HSE06 + spin-orbit coupling predicts that the interface of Cd0.6875Hg0.3125S with CdTe0.0625S0.9375 on Cd0.6875Hg0.3125S(001) has a CBO (CdTe0.0625S0.9375 relative to Cd0.6875Hg0.3125S) of 0.393 eV, a VBO (Cd0.6875Hg0.3125S relative to CdTe0.0625S0.9375) of -0.086 eV, a calculated band gap Eg of Cd0.6875Hg0.3125S of 1.480 eV and a calculated band gap Eg of CdTe0.0625S0.9375 of 1.787 eV.
HSE06 + spin-orbit coupling gives the interface of In₀.₅₆₂₅Al₀.₀₆₂₅Ga₀.₃₇₅As with GaSb₀.₅₆₂₅As₀.₄₃₇₅ on InP(001) a CBO (GaSb0.5625As0.4375 relative to In0.5625Al0.0625Ga0.375As) of 0.472 eV, a VBO (In0.5625Al0.0625Ga0.375As relative to GaSb0.5625As0.4375) of -0.470 eV, a calculated band gap Eg of In₀.₅₆₂₅Al₀.₀₆₂₅Ga₀.₃₇₅As of 0.691 eV and a calculated band gap Eg of GaSb0.5625As0.4375 of 0.693 eV.
HSE06 + spin-orbit coupling gives the interface of ZnS₀.₆₂₅Se₀.₁₂₅Te₀.₂₅ with Mg₀.₈₁₂₅Zn₀.₁₈₇₅S on GaAs(001) a CBO (Mg0.8125Zn0.1875S relative to ZnS0.625Se0.125Te0.25) of 0.349 eV, a VBO (ZnS0.625Se0.125Te0.25 relative to Mg0.8125Zn0.1875S) of 1.618 eV, a calculated band gap Eg of ZnS₀.₆₂₅Se₀.₁₂₅Te₀.₂₅ of 2.192 eV and a calculated band gap Eg of Mg0.8125Zn0.1875S of 4.159 eV.
HSE06 + spin-orbit coupling gives the interface of InP₀.₅₆₂₅As₀.₄₃₇₅ with InP₀.₈₁₂₅As₀.₁₈₇₅ on InP(001) a CBO (InP0.8125As0.1875 relative to InP0.5625As0.4375) of 0.113 eV, a VBO (InP0.5625As0.4375 relative to InP0.8125As0.1875) of 0.157 eV, a calculated band gap Eg of InP0.5625As0.4375 of 0.896 eV and a calculated band gap Eg of InP0.8125As0.1875 of 1.166 eV.
HSE06 + spin-orbit coupling gives the interface of Ga₀.₅Al₀.₅Sb with In₀.₁₂₅Al₀.₈₇₅As₀.₁₂₅Sb₀.₈₇₅ on GaSb(001) a CBO (In0.125Al0.875As0.125Sb0.875 relative to Ga0.5Al0.5Sb) of 0.058 eV, a VBO (Ga0.5Al0.5Sb relative to In0.125Al0.875As0.125Sb0.875) of 0.205 eV, a calculated band gap Eg of Ga0.5Al0.5Sb of 1.184 eV and a calculated band gap Eg of In₀.₁₂₅Al₀.₈₇₅As₀.₁₂₅Sb₀.₈₇₅ of 1.447 eV.
a dielectric-dependent hybrid + spin-orbit coupling gives La0.5Bi0.5Ga0.25Lu0.75O3/PbZrO3 on La0.5Bi0.5Ga0.25Lu0.75O3(001) (remark: this method failed a lab check: barrier for electrons) a CBO (PbZrO₃ relative to La₀.₅Bi₀.₅Ga₀.₂₅Lu₀.₇₅O₃) of -0.360 eV.
a dielectric-dependent hybrid + spin-orbit coupling predicts that the interface of Ca₀.₅Sr₀.₅SnO₃ with YScO₃ on KTaO₃(001) (remark: this method failed a lab check: barrier for electrons) has a CBO (YScO3 relative to Ca0.5Sr0.5SnO3) of 2.712 eV.
HSE06 + spin-orbit coupling predicts that InAs0.0625P0.9375/In0.75Al0.25As on GaSb(001) has a CBO (In₀.₇₅Al₀.₂₅As relative to InAs₀.₀₆₂₅P₀.₉₃₇₅) of -0.122 eV, a VBO (InAs₀.₀₆₂₅P₀.₉₃₇₅ relative to In₀.₇₅Al₀.₂₅As) of -0.147 eV, a calculated band gap Eg of InAs₀.₀₆₂₅P₀.₉₃₇₅ of 0.901 eV and a calculated band gap Eg of In₀.₇₅Al₀.₂₅As of 0.631 eV.
HSE06 + spin-orbit coupling predicts that the interface of Cd₀.₄₃₇₅Zn₀.₅₆₂₅S with ZnTe₀.₄₃₇₅S₀.₅₆₂₅ on GaAs(001) has a CBO (ZnTe0.4375S0.5625 relative to Cd0.4375Zn0.5625S) of 0.641 eV, a VBO (Cd0.4375Zn0.5625S relative to ZnTe0.4375S0.5625) of -1.037 eV, a calculated band gap Eg of Cd0.4375Zn0.5625S of 2.596 eV and a calculated band gap Eg of ZnTe0.4375S0.5625 of 2.200 eV.
HSE06 + spin-orbit coupling gives the interface of Ga₀.₁₂₅Al₀.₈₇₅As with AlP₀.₅₆₂₅As₀.₄₃₇₅ on GaAs(001) a CBO (AlP0.5625As0.4375 relative to Ga0.125Al0.875As) of -0.331 eV, a VBO (Ga0.125Al0.875As relative to AlP0.5625As0.4375) of 0.268 eV, a calculated band gap Eg of Ga0.125Al0.875As of 1.965 eV and a calculated band gap Eg of AlP0.5625As0.4375 of 1.902 eV.
HSE06 + spin-orbit coupling predicts that the interface of In₀.₈₁₂₅Ga₀.₁₈₇₅As₀.₄₃₇₅P₀.₅₆₂₅ with Ga₀.₁₈₇₅In₀.₈₁₂₅P on InP(001) has a CBO (Ga0.1875In0.8125P relative to In0.8125Ga0.1875As0.4375P0.5625) of 0.224 eV, a VBO (In0.8125Ga0.1875As0.4375P0.5625 relative to Ga0.1875In0.8125P) of 0.156 eV, a calculated band gap Eg of In₀.₈₁₂₅Ga₀.₁₈₇₅As₀.₄₃₇₅P₀.₅₆₂₅ of 0.988 eV and a calculated band gap Eg of Ga0.1875In0.8125P of 1.368 eV.
a dielectric-dependent hybrid + spin-orbit coupling predicts that the interface of PbTiO₃ with BiScO₃ on PbTiO₃(001) (remark: this method failed a lab check: barrier for electrons) has a CBO (BiScO₃ relative to PbTiO₃) of 1.138 eV.